First-principles data

We ran DFT (r2SCAN) on Li3H3As2 (Pm, monoclinic) and found that its mh* (harmonic average over directions) is 0.631 m_e. When InGeCrF6 (P3, trigonal) (-1.5% uniaxial strain along [11-20]) is calculated with rVV10, the lowest zone-center optical phonon frequency (negative if imaginary) is 53.25 cm-1. When Ag2POF5 (Imm2, orthorhombic) is calculated with DFT (PBEsol), the electron effective mass is 0.57 m_e. When MgY2Ag (P4mm) is calculated with DFT (PBEsol), the E_form is -0.13 eV per atom. We ran mBEEF on antiperovskite La3InO (remark: doubtful: it includes the strain energy of another functional's geometry) and found that its E_form is -1.58 eV per atom. We ran DFT (PBEsol) on CuGaC4N4 (P-43m, cubic) (remark: without LO-TO splitting) and found that its maximum zone-center phonon frequency (no LO-TO splitting) is 2236 cm-1. We ran r²SCAN+D3(BJ) on epsilon-InSe (P-6m2) (+3.38% shear strain between [1-100] and [0001]) and found that its lowest zone-center optical phonon frequency (negative if imaginary) is 15.11 cm-1. We ran MACE-MPA-0 (machine-learned potential) on B5Bi2As2Sb (R3m) (remark: without LO-TO splitting) and found that its maximum zone-center phonon frequency (no LO-TO splitting) is 504 cm-1. We ran DFT (r2SCAN) on BaO2 (C2/m, monoclinic) (remark: doubtful: two programs disagree under PBEsol) and found that its average nearest-neighbor distance ⟨dNN⟩ is 1.889 angstrom and its c-axis lattice parameter is 3.809 angstrom. We ran SevenNet-l3i5+D3(BJ) (machine-learned potential) on RbLiMg3O4 (Cm, monoclinic) and found that its bulk modulus is 73 GPa. We ran MACE-MPA-0 (machine-learned potential) on ScTiP2 (R-3m, rhombohedral) (at 10 GPa) and found that its lowest zone-center optical phonon frequency (negative if imaginary) is 207.1 cm-1. When HfIn2 (P4/mmm, tetragonal) is calculated with HSEsol, the Debye characteristic temperature from elastic data is 198.5 K. We ran r²SCAN+SOC on In2SnBi2 (C2/m, monoclinic) and found that its calculated VBM–CBM gap is 0.00 eV. When 4H-SnSe2 is calculated with rVV10 (remark: without LO-TO splitting), the maximum zone-center phonon frequency (no LO-TO splitting) is 225 cm-1. We ran hybrid DFT (HSE06) on TiAgAl6 (P4/mmm, tetragonal) (on the lattice of TiCuAl6) and found that its calculated VBM–CBM gap is 0.00 eV. When AsPTe3 (Cm, monoclinic) is calculated with mBEEF (remark: doubtful: it includes the strain energy of another functional's geometry), the E_form is 0.13 eV per atom.